DFT results

| Compound | Space group | Method | Result |
|---|---|---|---|
| VPd5Au2 | I4/mmm | PET-OMat-S (machine-learned potential) | modulus of rigidity (Hill average) 52.81 GPa; VRH Young's modulus 142.7 GPa; second-order elastic constant C11 207.5 GPa; second-order elastic constant C12 132.7 GPa; second-order elastic constant C13 139.4 GPa; second-order elastic constant C33 198.6 GPa |
| rhombohedral ScMoO2 | R-3m | CHGNet 0.3.0 (machine-learned potential) | modulus of rigidity (Hill average) 32.03 GPa; VRH Young's modulus 86.27 GPa; second-order elastic constant C11 183.6 GPa; second-order elastic constant C12 64.96 GPa; second-order elastic constant C13 55.32 GPa; second-order elastic constant C33 137.0 GPa |
| Ba2Sr6Au | Fm-3m | DFT-PBEsol | modulus of rigidity (Hill average) 6.09 GPa; VRH Young's modulus 15.96 GPa; second-order elastic constant C11 18.26 GPa; second-order elastic constant C12 11.80 GPa; second-order elastic constant C44 9.31 GPa; νH 0.309 |
| monoclinic CuAgCd4Ga2Se8 | Pm | PET-OMAD-S+D3(BJ) (machine-learned potential) | modulus of rigidity (Hill average) 16.72 GPa; VRH Young's modulus 45.93 GPa; frequency of the highest optical mode at Γ in the computed cell 254.9 cm⁻¹; enthalpy of mixing ΔH_mix from the Pmn21 end members AgCd2GaSe4 and CuCd2GaSe4 2.919 meV/atom; νH 0.373; speed of sound (longitudinal, polycrystalline) 3.751 km s⁻¹ |
| tetragonal Cs2TaBr4I2 | I4/mmm | DFT-r2SCAN | modulus of rigidity (Hill average) 6.11 GPa; VRH Young's modulus 15.48 GPa; second-order elastic constant C11 20.86 GPa; second-order elastic constant C12 5.01 GPa; second-order elastic constant C13 8.06 GPa; second-order elastic constant C33 15.57 GPa |
| SrAu2Zn2 | P4/nmm | PET-OMat-S (machine-learned potential) | modulus of rigidity (Hill average) 10.46 GPa; VRH Young's modulus 29.70 GPa; second-order elastic constant C11 85.30 GPa; second-order elastic constant C12 37.78 GPa; second-order elastic constant C13 57.86 GPa; second-order elastic constant C33 81.19 GPa |
| orthorhombic GdPd2Ga2Si | Cmmm | PET-OMat-S (machine-learned potential) | modulus of rigidity (Hill average) 53.83 GPa; VRH Young's modulus 138.5 GPa; frequency of the highest optical mode at Γ in the computed cell 320.4 cm⁻¹; enthalpy of mixing ΔH_mix from the P6/mmm end members GdPd2Ga3 and GdPd2Si3 -11.47 meV/atom; νH 0.287; speed of sound (longitudinal, polycrystalline) 4.609 km s⁻¹ |
| cubic RuRhAlSi | F-43m | PET-MAD-S 1.6 (machine-learned potential) | modulus of rigidity (Hill average) 112.3 GPa; VRH Young's modulus 285.8 GPa; second-order elastic constant C11 367.6 GPa; second-order elastic constant C12 130.6 GPa; second-order elastic constant C44 108.3 GPa; νH 0.273 |
| orthorhombic Al5NP4 | Imm2 | PET-MAD-S 1.6 (machine-learned potential) | modulus of rigidity (Hill average) 58.52 GPa; VRH Young's modulus 145.5 GPa; frequency of the highest optical mode at Γ in the computed cell 657.9 cm⁻¹; νH 0.243; estimated Vickers hardness (empirical correlation) 8.836 GPa; speed of sound (longitudinal, polycrystalline) 8.301 km s⁻¹ |
| tetragonal Sc5AuAl4 | P4/mmm | DFT-PBEsol | modulus of rigidity (Hill average) 40.00 GPa; VRH Young's modulus 104.0 GPa; second-order elastic constant C11 108.3 GPa; second-order elastic constant C12 75.79 GPa; second-order elastic constant C13 78.49 GPa; second-order elastic constant C33 98.42 GPa |
| trigonal Mg2MnI6 | P-31m | r2SCAN+rVV10 | modulus of rigidity (Hill average) 10.70 GPa; VRH Young's modulus 26.94 GPa; second-order elastic constant C11 51.24 GPa; second-order elastic constant C12 15.32 GPa; second-order elastic constant C13 6.80 GPa; second-order elastic constant C33 22.81 GPa |
| trigonal BaBeAsH | P3m1 | DFT-HSE06 | modulus of rigidity (Hill average) 44.15 GPa; VRH Young's modulus 105.4 GPa; second-order elastic constant C11 122.9 GPa; second-order elastic constant C12 24.67 GPa; second-order elastic constant C13 30.46 GPa; second-order elastic constant C33 101.0 GPa |
| monoclinic Ba3HfZr2P6 | C2/m | PET-OMat-S (machine-learned potential) | modulus of rigidity (Hill average) 43.82 GPa; VRH Young's modulus 109.4 GPa; frequency of the highest optical mode at Γ in the computed cell 307.5 cm⁻¹; enthalpy of mixing ΔH_mix from the R-3m end members BaZrP2 and BaHfP2 0.205 meV/atom; νH 0.249; speed of sound (longitudinal, polycrystalline) 4.966 km s⁻¹ |
| rhombohedral Sb2S2Te | R3m | SevenNet-0+D3(BJ) (machine-learned potential) | modulus of rigidity (Hill average) 9.87 GPa; VRH Young's modulus 27.18 GPa; second-order elastic constant C11 56.05 GPa; second-order elastic constant C12 31.73 GPa; second-order elastic constant C13 27.60 GPa; second-order elastic constant C33 46.71 GPa |
| tetragonal Ag2CuPS4 | I-4 | PET-OMAD-S+D3(BJ) (machine-learned potential) | modulus of rigidity (Hill average) 13.50 GPa; VRH Young's modulus 38.39 GPa; second-order elastic constant C11 103.8 GPa; second-order elastic constant C12 81.91 GPa; second-order elastic constant C13 72.39 GPa; second-order elastic constant C33 84.34 GPa |
| SrNi2ZnF8 | Cmmm | PET-OMat-S (machine-learned potential) | modulus of rigidity (Hill average) 29.84 GPa; VRH Young's modulus 80.12 GPa; νH 0.343; speed of sound (longitudinal, polycrystalline) 5.381 km s⁻¹; transverse elastic wave velocity in the polycrystal 2.634 km s⁻¹; elastic Debye temperature θD 369.1 K |
| monoclinic Cd4HgSeTe4 | Cm | DFT-PBEsol | modulus of rigidity (Hill average) 14.34 GPa; VRH Young's modulus 38.72 GPa; νH 0.350; speed of sound (longitudinal, polycrystalline) 3.155 km s⁻¹; transverse elastic wave velocity in the polycrystal 1.514 km s⁻¹ |
| tetragonal SnGeSi4 | I-4m2 | DFT-PBEsol | modulus of rigidity (Hill average) 50.09 GPa; VRH Young's modulus 123.6 GPa; second-order elastic constant C11 152.0 GPa; second-order elastic constant C12 27.76 GPa; second-order elastic constant C13 52.23 GPa |
| tetragonal Pd4Au3Sn | I4/mmm | PET-OMAD-S (machine-learned potential) | modulus of rigidity (Hill average) 44.50 GPa; VRH Young's modulus 122.6 GPa; second-order elastic constant C11 222.3 GPa; second-order elastic constant C12 116.9 GPa; second-order elastic constant C13 157.4 GPa; second-order elastic constant C33 197.1 GPa |
| TiCr2MnO8 | Cm | DFT-r2SCAN | modulus of rigidity (Hill average) 78.80 GPa; VRH Young's modulus 208.9 GPa; highest spin magnetic moment among all atomic sites 2.538 μB; enthalpy of mixing ΔH_mix from the Cm end members Cr3MnO8 and Ti3MnO8 -1.620 meV/atom; νH 0.326; speed of sound (longitudinal, polycrystalline) 8.532 km s⁻¹ |
| Al4GaN3As2 | P1 | DFT-PBEsol | modulus of rigidity (Hill average) 66.09 GPa; VRH Young's modulus 168.7 GPa; frequency of the highest optical mode at Γ in the computed cell 628.6 cm⁻¹; enthalpy of mixing ΔH_mix from the C2 end members Ga5N3As2 and Al5N3As2 18.83 meV/atom; νH 0.276; estimated Vickers hardness (empirical correlation) 9.980 GPa |
| rhombohedral MgY2Ni9 | R3m | SevenNet-0 (machine-learned potential) | modulus of rigidity (Hill average) 50.81 GPa; VRH Young's modulus 135.7 GPa; second-order elastic constant C11 208.7 GPa; second-order elastic constant C12 106.2 GPa; second-order elastic constant C13 96.44 GPa; second-order elastic constant C33 221.8 GPa |
| monoclinic ZnCd2Hg4STe6 | Cm | Stillinger-Weber (force field) | modulus of rigidity (Hill average) 17.99 GPa; VRH Young's modulus 47.80 GPa; frequency of the highest optical mode at Γ in the computed cell 342.0 cm⁻¹; enthalpy of mixing ΔH_mix from the Cm end members Cd3Hg4STe6 and Zn3Hg4STe6 -2.270 meV/atom; νH 0.329; speed of sound (longitudinal, polycrystalline) 3.150 km s⁻¹ |
| monoclinic SrAgCrSe3 | P21/m | PET-OMat-S (machine-learned potential) | modulus of rigidity (Hill average) 22.50 GPa; VRH Young's modulus 58.47 GPa; νH 0.300 |